Simulation summary

compound, system, method, remark, result
3C-carborundum, point defect Al_C, r²SCAN, -, aluminum Bader net charge at a total defect charge of +5 2.04 e; aluminum Bader net charge at a total defect charge of +4 2.17 e; aluminum Bader net charge at a total defect charge of +3 2.25 e; aluminum Bader net charge at a total defect charge of +1 1.92 e; aluminum Bader net charge at a total defect charge of 0 1.99 e; aluminum Bader net charge at a total defect charge of -1 2.06 e
zirconium-doped SnO₂ (space group P42/mnm) with 4.17% of the tin substituted (1.1×10²¹ dopant atoms/cm³), "regularly spaced neutral dopants, constrained to the pristine r2SCAN cell, no SO coupling", r²SCAN, not checked against measurements, "mean energy E_d − E_v of the Zr-derived d level within the conduction band 5.18 eV; E_bottom(Zr d level in CB) − E_V 4.35 eV; high-energy edge of the zirconium d level in the conduction band, measured from the top of the valence band 5.67 eV; electron occupancy of the resonant Zr d level in the CB 0.0 %; dopant (Zr) contribution to the Zr d level within the conduction band (CB) 56 %"
m-zirconium(IV) oxide, "point defect Nᵢ, charge +2, spin 1/2, about C1 symmetry, nucleus: O with 1 N at 1.35 Å and 3 Zr at 2.24 to 2.46 Å, 1.35 Å from the atom with the most spin", r²SCAN on HSE06 geometries, -, ¹⁷O quadrupolar coupling constant C_Q -11.4 MHz; Voronoi spin population of the atom 0.142 electrons
Mo(OH)Cl₄ on the Si-terminated (110) surface of Mo₅Si₃, -, rev-vdW-DF2, this method missed its lab check, "formation energy referenced to solid Mo and gas-phase HCl, H₂O and H₂ -4.65 eV"
MoF₅(g) + 5/2 CH₃CH₂OH(g) → Mo(s) + 5/2 CH₃CHO(g) + 5 HF(g), -, optB88-vdW//rev-vdW-DF2, "this method missed its lab check, putting depositions too far uphill", "electronic energy change of the reaction, ΔE 3.13 eV; reaction Gibbs energy at 200 °C with all gaseous species at partial pressures of 1 bar 0.22 eV; reaction Gibbs energy at 300 °C with all gaseous species at partial pressures of 1 bar -0.31 eV; reaction Gibbs energy at 400 °C with all gaseous species at partial pressures of 1 bar -0.85 eV"
amorphous SiO2 with 4.1 OH per nm², "reaction Mo(cht)(CO)3 → Mo(cht)(CO)2* + CO (Mo(cht)(CO)3 = tricarbonyl(cycloheptatriene)molybdenum) at a full inhibitor layer of (dimethylamino)trimethylsilane (bound by SiMe3(NMe2) + H* → SiC3H9* + C2H7N; 2.8 per nm²), 1.45 nm² cell", optB88-vdW//r²SCAN+rVV10, "not checked against measurements; a spectator ligand has slipped on or left its metal; from a constrained structure, not a true saddle; one patch of a glass that a learned potential made; the slab has a lower form", "ΔE‡ relative to the separated reactants 2.18 eV; E_TS − E_IS, with the adsorbed state as initial state (IS) 3.02 eV; change in transition-state energy on inhibition, inhibited minus uninhibited, most favourable site on each surface 1.77 eV"
amorphous In-Ga-Zn oxide (In:Ga:Zn = 2:1:2), "O atom (bonded to 2 In and 1 Ga; to 2 In, 1 Ga and 1 Zn without the defect; 1.70 Å from the defect) at interstitial H (charge +1; as a hydroxyl; nearest metals Ga at 2.3 Å, Ga at 2.5 Å, Zn at 2.7 Å, Ga at 3.3 Å and In at 3.3 Å)", LAK on r²SCAN geometries, such values missed their lab check; a learned potential made the glass; includes a lasting rearrangement of the glass, ¹⁷O quadrupolar coupling constant C_Q -2.58 MHz
amorphous InGaZnO4, "Ga atom (bonded to 4 O; 2.83 Å from the defect) at interstitial H (charge +1; as a hydroxyl; nearest metals Ga at 2.4 Å, Zn at 2.5 Å, In at 2.7 Å, Ga at 2.8 Å and In at 3.1 Å)", r²SCAN, "such values missed their lab check; a learned potential made the glass; the sign means little, as η is near 1", ⁷¹Ga quadrupole coupling constant (C_Q) -15.6 MHz; quadrupolar asymmetry 0.92
gaseous InH2(PH3), name: dihydrido(phosphine)indium, ωB97M-V without VV10//ωB97X-D3(BJ), not checked against measurements, mean static electronic polarisability 12.7 Å^3
amorphous HfO2 with 6.7 OH per nm², "reaction C3H9OSi* + H* → C3H10OSi at a full inhibitor layer of (dimethylamino)trimethylsilane (bound by SiMe3(NMe2) + H* → SiC3H9* + C2H7N; 2.5 per nm²), 1.19 nm² cell", HSE06-D3(BJ)//r²SCAN+rVV10, r2SCAN+rVV10 missed its lab check on layers' densities and losses; one patch of a glass that a learned potential made, activation barrier 0.80 eV; ΔE_rxn (adsorbed products) 0.78 eV; ΔE_rxn to the separated products 2.31 eV; gaseous product desorption energy 1.53 eV
gas-phase dissociative ionization e⁻ + Si(NH2)(NMe2)2 → Si(NMe2)2⁺ + NH2 + 2 e⁻, -, PBE0-D3(BJ)//ωB97X-D3(BJ), not checked against measurements, thermochemical onset at 0 K 9.92 eV
CHC* → CH* + C* on Ru/Si-terminated RuSi(110) (CsCl structure), -, rev-vdW-DF2, this method missed its lab check; a much lower path may exist, E_a from the adsorbed reactant 1.50 eV
clean Ir(111), "surface Ir atom (bonded to 9 Ir, and to O and Ru of the adsorbate; 0.1 Å above the adsorbate-free surface's top heavy atom) beside reacted RuO4 (split into O3Ru (on Ir) and O (on Ir)), adsorbed at a surface density of 0.98 × 10¹⁴ per cm²", r²SCAN+rVV10, other products may be lower, shortest Ir-Ir bond distance 2.69 Å; longest Ir-Ir bond distance 2.85 Å; Ir–O bond length to the adsorbate 2.07 Å; Ir–Ru bond length to the adsorbate 2.57 Å
clean Ru(0001), "C atom (bonded to N and 2 C, and to Ru of the surface; C-N 1.38 Å, C-C 1.42 to 1.46 Å, C-surface Ru 2.19 Å) of intact adsorbed benzotriazole, adsorbed at a surface density of 0.99 × 10¹⁴ per cm²", PBEsol ΔSCF on r²SCAN+rVV10 geometries, "its lab check passed, but had no case like this", C 1s core-level binding energy relative to E_F (calibrated against one experimental peak) 285.49 eV
Si(111) whose top-layer Si atoms each carry one H, "etch step (*Si)3SiH + F2(g) → (*Si)2SiHF + *SiF (F2 breaking the Si-Si back bond), surface unit cell of 1.15 nm²", r²SCAN+rVV10, -, length of the new Si-F bond in the product (shorter of two) 1.62 Å; length of the new Si-F bond in the product (longer of two) 1.65 Å
gaseous TaF2(NH2), name: amidodifluorotantalum, PBE0-D3(BJ)//ωB97X-D3(BJ), not checked against measurements, first vertical ionization energy 7.10 eV; IE_ad 7.01 eV; adiabatic electron affinity 0.61 eV; anion VDE 0.82 eV
a Si dangling bond (backed by three Si) with added OH near the interface of Al2O3 on Si(001), "0.9 Å into the Si from interface 1, the upper (001) face of Si against Al2O3", r²SCAN, "one site in one model; the site was built around H, so may be tight; a lower structure may be missing; the passivant also bonds to other atoms; not checked against measurements", "binding energy with respect to a gas-phase OH radical, positive when bound, with charge q = 0 before and after 4.61 eV; binding energy (positive if bound) relative to a free OH radical (Fermi level at the VBM of Si) 4.61 eV; binding energy (positive if bound) relative to a free OH radical (Fermi level at mid-gap of Si) 4.61 eV; binding energy (positive if bound) relative to a free OH radical (Fermi level at the CBM of Si) 4.23 eV"
the gas-phase reaction VO(NMe2)3 → VO(NMe2)2 + NMe2, -, ωB97M(2)//PBE0-D3(BJ), not checked against measurements, bond-breaking enthalpy at 298 K 308.1 kJ mol⁻¹
InMe3 adsorbed on amorphous Al2O3 with 7.2 OH per nm², "undissociated, 0.90 molecules/nm²", r²SCAN+rVV10, "one small patch, and a learned potential made the glass; the surface is metastable, as it has a lower form; at best metastable, as a reacted form is lower in r2SCAN+rVV10; a bond of the surface opens", adsorbate net charge from Bader analysis -0.04 e; vacuum level shift upon adsorption 0.40 eV
polar orthorhombic ZrO₂ (space group 29) with cation-site Gd at 6.25% and compensating O vacancies on 1.56% of the O sublattice, "film orientation (001), biaxial strain +3%, one Zr₃₀Gd₂O₆₃ SQS, switching path: uniform, via Pbcm, oxygen through the cation planes", HSE06 on r²SCAN+rVV10 geometries, not checked against measurements, polarization reversal barrier 200.9 meV per formula unit
β-Si3N4(0001) with 6.0 NH2 and 6.0 NH per nm², "reaction N-H* + HfI4 → N-HfI3* + HI (first ligand exchange), 1.50 nm² cell", rev-vdW-DF2//r²SCAN+rVV10, r2SCAN+rVV10 missed its lab check on barriers; a lower path may exist, ΔE_TS with reactants at infinite separation as reference -0.50 eV; backward barrier from an intermediate 0.60 eV
"AlN(0001), with NH2 on three in four of the top Al atoms and NH3 on the rest, carrying the product of Ru(tmm)(CO)3 → Ru(tmm)(CO)2* + CO", "reaction Ru(tmm)(CO)2* + H2 → RuH(CO)2(tmm·H)* (and then RuC6H8O2 leaves to the gas), 1.00 nm² surface unit cell", r²SCAN+rVV10, not checked against measurements; the polar slab has an unscreened field; the precursor's own reaction is doubtful, "ΔE_r for forming the adsorbed products from the non-interacting reactants, with the surface annealed -0.58 eV; reaction energy from the separated reactants to the separated products, with the surface annealed 0.03 eV; gaseous product desorption energy 0.60 eV"
gas-phase reaction Hf(OMe)4 → HfH(OMe)3 + HCHO, -, ωB97M(2)//PBE0-D3(BJ), not checked against measurements, "molar enthalpy of reaction, Δ_rH_m, at 298 K 243.6 kJ mol⁻¹"
gas-phase reaction SnH3(OiPr) → SnH4 + Me2CO, -, ωB97M(2)//PBE0-D3(BJ), not checked against measurements, "molar enthalpy of reaction, Δ_rH_m, at 298 K 62.6 kJ mol⁻¹"